First-principles data

[DFT (LDA)] CsKBi3 [Fmmm]: DOS within ~0.2 eV of E_F = 0.303 states/eV per atom
[DFT (PBEsol)] PtBiSe [Pmn21]: DOS within ~0.2 eV of E_F = 0.534 states/eV per atom, Hill shear modulus = 29.61 GPa, polycrystalline Young's modulus (Hill) = 81.18 GPa, ν_H = 0.371, longitudinal wave velocity of the polycrystalline aggregate = 3.543 km s⁻¹, transverse wave speed c_T in a polycrystalline solid = 1.606 km s⁻¹
[PBEsol+SOC] diiron silicide (Fe2Si) [P-62m]: DOS within ~0.2 eV of E_F = 0.690 states/eV per atom, largest local spin magnetic moment μ_spin = 2.173 μB, max. abs. orbital moment on a single atom = 0.057 μB
[PBEsol+SOC] Dy2RePt3Si4 [P-4m2]: DOS within ~0.2 eV of E_F = 1.665 states/eV per atom, largest local spin magnetic moment μ_spin = 4.549 μB, max. abs. orbital moment on a single atom = 2.764 μB
[rMS-RPBEl] CaCu6Ga2 [P4/mmm], on the lattice of CaCu6Si2: DOS within ~0.2 eV of E_F = 0.344 states/eV per atom
[DFT (r2SCAN)] Ti2CoPtSi2 [R3m]: DOS within ~0.2 eV of E_F = 0.567 states/eV per atom
[hybrid DFT (HSE06)] Co2NiAl [P4/mmm]: DOS within ~0.2 eV of E_F = 0.268 states/eV per atom, spin polarization ratio near the Fermi energy = 10.15 %, largest local spin magnetic moment μ_spin = 1.979 μB
[hybrid DFT (HSE06)] Co2Pd2Cu3 [Imm2], +2% uniaxial strain along [100]: DOS within ~0.2 eV of E_F = 0.292 states/eV per atom, spin polarization ratio near the Fermi energy = -32.13 %, largest local spin magnetic moment μ_spin = 2.416 μB